First-principles data

RhPt [I41/amd]; HSE06; density of states within about 0.4 eV of the Fermi level 1.185 states/eV per atom
tetragonal Ag2CdI4 (101) [I-42m, No. 121], 22.7 Å thick layer; r²SCAN; electron affinity 3.85 eV
SrAg6Zn6 [C2/m, No. 12], neutral Zn_Ag (site 2 of 3), periodic cell with 26 atoms; GAM; density of states within about 0.4 eV of the Fermi level 0.320 states/eV per atom
Pd3NiCu2 (110) [P4/mmm, No. 123], 8.3 Å thick layer; HSE06; density of states within about 0.2 eV of the Fermi level 0.217 states/eV per atom; spin polarisation near the Fermi level -20.63 %; largest spin moment on one atom 1.555 μB
Ra2ScPtO6 [Fm-3m, No. 225], neutral O_i, periodic cell with 40 atoms; r²SCAN; density of states within about 0.4 eV of the Fermi level 0.456 states/eV per atom
TiTa2W2Mo4 (100) [C2/m, No. 12], 12.8 Å thick layer; HSE06 (remark: doubtful: it includes the strain energy of another functional's geometry); surface energy 3.40 J/m²
HfTaSSe3 [P3m1, No. 156], Br_S, 1/4 substitution; optB88-vdW (remark: doubtful: it includes the strain energy of another functional's geometry); substitution energy -0.24 eV
La2ScAg (110) [P4mm, No. 99], 5.0 Å thick layer; PBEsol; surface energy 0.91 J/m²
CsScCdBr6 [P312, No. 149], neutral V_Br, periodic cell with 27 atoms; HSE06; mean outward shift of the defect site's first shell of neighbours 0.388 Å; largest shift of a host atom 0.501 Å
ScTa2Ru (010) [Immm, No. 71], 9.0 Å thick layer; r2SCAN+SOC; density of states within about 0.2 eV of the Fermi level 0.841 states/eV per atom
ordered Rb0.5Na0.5MgP [P4mm, No. 99], neutral V_Na, periodic cell with 24 atoms; mTASK (remark: doubtful); net spin moment of the cell 0.997 μB
Tl2HgSiSe4 [I-42m, No. 121]; SG4; energy of formation -0.37 eV per atom
Mg3Ga2Si3N8 [P-4, No. 81], Ni_Ga (site 1 of 2), 1/4 substitution; PBEsol; net spin moment of the cell 3 μB; largest spin moment on one atom 1.573 μB
Ta3Fe [Pm-3n, No. 223], neutral V_Fe, periodic cell with 32 atoms; HSE06; density of states within about 0.4 eV of the Fermi level 0.501 states/eV per atom
Au8Sn (001) [I4/mmm, No. 139], 6.1 Å thick layer; LDA (remark: doubtful: it includes the strain energy of another functional's geometry); surface energy 1.60 J/m²
TiSn3SSe7 [Pm, No. 6], As_Se (site 3 of 7), 1/14 substitution; HSE06+D3(BJ); substitution energy 1.83 eV
MgHfSb (001) [P4/nmm, No. 129], 7.3 Å thick layer; HSE06 (remark: doubtful); density of states within about 0.2 eV of the Fermi level 0.249 states/eV per atom
Sc4RuCu2Ga [R-3m, No. 166]; r2SCAN+SOC; density of states within about 0.4 eV of the Fermi level 0.556 states/eV per atom
Ba2VO4 (001) [I4/mmm, No. 139], 6.6 Å thick layer; LDA; work function 0.89 eV
ordered LaIn0.5Ga0.5 (110) [P4/mmm, No. 123], 10.7 Å thick layer; HSE06 (remark: doubtful: it includes the strain energy of another functional's geometry); surface energy 0.86 J/m²
Au8Ag [I4/mmm], (110) surface, 6.1 Å film; WC (remark: doubtful); density of states within about 0.2 eV of the Fermi level 0.334 states/eV per atom
CsKSiH6 [F-43m, No. 216]; HSE06; computed widest gap near the Fermi level 3.216 eV; computed gap between filled and empty levels 3.216 eV
Na2LiWO3F3 [R3, No. 146]; PET-MAD-S 1.6 (machine-learned potential); shear modulus (Hill average) 28.00 GPa; Young's modulus (Hill average) 71.62 GPa; elastic constant C11 93.30 GPa; elastic constant C12 32.52 GPa; elastic constant C13 35.46 GPa; elastic constant C33 92.20 GPa
MgScPtAu (110) [F-43m, No. 216], 11.5 Å thick layer; r²SCAN; work function 3.91 eV